Simulation summary

[HSE06] SeZn, temperature: 300: BTE-calculated κ_latt in the direction of easiest heat flow at 300 K (DFT-HSE06) = 19.22 W m⁻¹ K⁻¹, average isotopically pure lattice thermal conductivity at 300 K (BTE, HSE06) = 20.42 W m⁻¹ K⁻¹, relative contribution of four-phonon processes to the scattering of heat-carrying modes at 300 K, from the Boltzmann transport equation with HSE06 = 16.0 %, phonon mean free path at which the normalized cumulative κL reaches 0.5 (BTE with HSE06, T = 300 K) = 102.7 nm, κL along a at 300 K (HSE06, BTE) = 19.22 W m⁻¹ K⁻¹, BTE-calculated LTC along the b axis at 300 K using HSE06 = 19.22 W m⁻¹ K⁻¹; vs measured: thermal conductivity = 0.2 W/(cm K) (300 K, n-type, approximate)
[r²SCAN+rVV10] chalcopyrite CuGaS₂: r2SCAN-BTE phonon thermal conductivity at 300 K, maximised over all directions = 13.53 W m⁻¹ K⁻¹
[phonons alone in r²SCAN, at 300 K] InN₂Y₃ in No. 194: electron MFP at 300 K (r²SCAN, incl. SOC correction if any) = 6.3 nm, r2SCAN electron-phonon resistivity at 300 K, SOC-corrected where applicable = 34.90 μΩ-cm
[r2SCAN] Co₃O₆Pt in No. 10: max. atomic moment = 2.52 μ_B, magnetization = 0.12 T, energy gain of the FM state over the most stable alternative spin configuration = -25 meV per magnetic atom
[AMSET without the carriers' screening of phonons (r²SCAN's bands fitted to HSE06's, with spin-orbit coupling)] GaN₃Sr₃ in No. 176, temperature: 900, bands: hse06, carriers: holes, doping: 19: thermoelectric power from AMSET for 10¹⁹ holes/cm³ at 900 K = 597 μV K⁻¹, AMSET-calculated p-type power factor maximized over carrier concentration at 900 K = 6.3 μW/(cm K²), doping-optimised p-type AMSET power factor along the most favourable axis at 900 K = 16.2 μW/(cm K²), p-type power factor anisotropy at 900 K (AMSET, best-axis peak over worst-axis value at the same doping) = 11.5, ZT_max (p-type, T = 900 K, κph assumed) = 0.48
[r²SCAN+rVV10] BaO₄ in No. 15, (112̄) surface: γ_surf = 0.4 J m⁻²
[r²SCAN+rVV10] LiSe₅Sn₄ in No. 87: volume = 25 Å³/atom
[r2SCAN] CaO₆PbZr₂ in No. 26: bulk modulus B = 115 GPa
[r²SCAN+U] BiNi2InO6 in R3: mass per unit volume = 7.70 g cm⁻³, E_compound − E_competing phases = -2 meV per atom
[phonons at Γ and the response to a field (r²SCAN+rVV10)] KLuZnTe3 in Cmcm: DC dielectric constant specified in the AMSET settings = 12.1, effective polar phonon frequency in energy units = 18 meV
[r²SCAN+rVV10] S₅Sn₄ in No. 87, (130) surface: γ_surf = 0.3 J m⁻²
[r²SCAN+rVV10] As₂HgSn in No. 122, (100) surface (remark: perhaps lowered by a distortion): γ_surf = 0.6 J m⁻²